Simulation summary

formula; case; method; remark; result
bare Ag(111) surface; ordered monolayer of the thiol C12H23F3S (R-SH → RS* + ½ H2, R = 12,12,12-trifluorododecyl), molecular coverage 4.63 nm⁻², 1 per periodic cell; BEEF-vdW on rev-vdW-DF2 geometries; "this kind of calculation missed its lab check; without the metal adatoms that real thiolates bind; such changes were mostly too negative"; coating-induced work function change 0.86 eV
clean TiN(100); ordered monolayer of the carboxylic acid C7H5F9O2 (R-COOH → RCOO* + ½ H2, R = 1H,1H,2H,2H-perfluorohexyl), molecular coverage 3.74 nm⁻², 2 per periodic cell; BEEF-vdW on rev-vdW-DF2 geometries; "this kind of calculation missed its lab check; such changes were mostly too negative"; coating-induced work function change 2.32 eV
bare monoclinic WO3(001); ordered monolayer of the carboxylic acid C12H22O2 (R-COOH → RCOO* + H*, R = undec-10-enyl, H* on a surface anion), 1.84 molecules per nm², 1 per cell; r²SCAN+rVV10 on rev-vdW-DF2 geometries; "this kind of calculation missed its lab check; such changes were mostly too negative; protons moved, so the layer isn't quite the equation's product"; ΔΦ (vacuum level shift, no band bending) -1.28 eV
unpassivated (110) face of rutile-structured SnO2; ordered monolayer of the alcohol C18H38O (R-OH → RO* + H*, R = octadecyl, H* on a surface anion), molecular coverage 4.66 nm⁻², 2 per periodic cell; r²SCAN+rVV10 on rev-vdW-DF2 geometries; "this kind of calculation missed its lab check; sensitive to the slab's thickness; such changes were mostly too negative; protons moved, so the layer isn't quite the equation's product"; ΔΦ (vacuum level shift, no band bending) -2.22 eV
bare W(110); ordered monolayer of the carboxylic acid C12H24O3 (R-COOH → RCOO* + ½ H2, R = 11-hydroxyundecyl), 4.72 molecules per nm², 1 per cell; rev-vdW-DF2; "this kind of calculation missed its lab check; such changes were mostly too negative; a carboxylate has bent over, and binds through its carbon too"; coating-induced work function change -0.62 eV
bare Au(111); ordered monolayer of the thiol C11H22S (R-SH → RS* + ½ H2, R = undec-10-enyl), 3.92 molecules per nm², 2 per cell; BEEF-vdW on rev-vdW-DF2 geometries; "this kind of calculation missed its lab check; without the metal adatoms that real thiolates bind; such changes were mostly too negative; without the herringbone reconstruction"; coating-induced work function change -1.00 eV
4H-SiC(0001), with one OH on each top Si atom; ordered monolayer of the silanetriol C12H25F3O3Si (O-H* + R-Si(OH)3 → O-Si(OH)2R* + H2O, R = 12,12,12-trifluorododecyl), 3.49 molecules per nm², 2 per cell; BEEF-vdW on rev-vdW-DF2 geometries; "this kind of calculation missed its lab check; on the hexagonally stacked one of this polytype's two terraces; such changes were mostly too negative; the silanes aren't cross-linked; the uncoated slab has two close forms, which differ in work function"; ΔΦ (vacuum level shift, no band bending) 2.13 eV
clean GaN(10-10); ordered monolayer of the carboxylic acid C12H22O2 (R-COOH → RCOO* + H*, R = undec-10-enyl, H* on a surface anion), molecular coverage 4.06 nm⁻², 2 per periodic cell; r²SCAN+rVV10 on rev-vdW-DF2 geometries; "this kind of calculation missed its lab check; such changes were mostly too negative"; ΔΦ (vacuum level shift, no band bending) -0.66 eV
bare Cu(100) surface; ordered monolayer of the alcohol C8H18O (R-OH → RO* + ½ H2, R = octyl), molecular coverage 3.94 nm⁻², 1 per periodic cell; BEEF-vdW on rev-vdW-DF2 geometries; "this kind of calculation missed its lab check; such changes were mostly too negative"; coating-induced work function change -1.38 eV
bare Ir(111) surface; ordered monolayer of the amine C12H27N (R-NH2 → RNH2*, R = dodecyl), molecular coverage 4.49 nm⁻², 2 per periodic cell; optB88-vdW on rev-vdW-DF2 geometries; "this kind of calculation missed its lab check; such changes were mostly too negative; noisy by about 0.05 eV"; coating-induced work function change -3.43 eV
bare Pt(111) surface; ordered monolayer of the sulfonic acid C6H6O3S (R-SO3H → RSO3* + ½ H2, R = phenyl), molecular coverage 3.75 nm⁻², 1 per periodic cell; r²SCAN+rVV10 on rev-vdW-DF2 geometries; "this kind of calculation missed its lab check; such changes were mostly too negative; includes a rearrangement of the surface"; coating-induced work function change -2.72 eV
unpassivated (010) face of β-Ga2O3; ordered monolayer of the phosphonic acid C18H39O3P (R-PO(OH)2 → RPO3H* + H*, R = octadecyl, H* on a surface anion), molecular coverage 2.91 nm⁻², 2 per periodic cell; r²SCAN+rVV10 on rev-vdW-DF2 geometries; "this kind of calculation missed its lab check; such changes were mostly too negative; protons moved, so the layer isn't quite the equation's product; includes a rearrangement of the surface"; ΔΦ (vacuum level shift, no band bending) -1.03 eV
clean NiAl(110); ordered monolayer of the sulfonic acid C6H6O3S (R-SO3H → RSO3* + ½ H2, R = phenyl), molecular coverage 3.46 nm⁻², 2 per periodic cell; rev-vdW-DF2; "this kind of calculation missed its lab check; such changes were mostly too negative"; coating-induced work function change -1.29 eV
unpassivated (110) face of rutile-structured TiO2; ordered monolayer of the phosphonic acid C18H39O3P (R-PO(OH)2 → RPO3H* + H*, R = octadecyl, H* on a surface anion), molecular coverage 2.61 nm⁻², 1 per periodic cell; r²SCAN+rVV10 on rev-vdW-DF2 geometries; "this kind of calculation missed its lab check; sensitive to the slab's thickness; such changes were mostly too negative"; ΔΦ (vacuum level shift, no band bending) -1.19 eV
clean MgO(100); ordered monolayer of the phosphonic acid C10H6F17O3P (R-PO(OH)2 → RPO3H* + H*, R = 1H,1H,2H,2H-perfluorodecyl, H* on a surface anion), molecular coverage 2.84 nm⁻², 1 per periodic cell; r²SCAN+rVV10 on rev-vdW-DF2 geometries; "this kind of calculation missed its lab check; such changes were mostly too negative"; ΔΦ (vacuum level shift, no band bending) 1.20 eV
bare Ni(111) surface; ordered monolayer of the thiol C8H18S (R-SH → RS* + ½ H2, R = octyl), molecular coverage 5.5 nm⁻², 2 per periodic cell; BEEF-vdW on rev-vdW-DF2 geometries; "this kind of calculation missed its lab check; such changes were mostly too negative"; coating-induced work function change -1.63 eV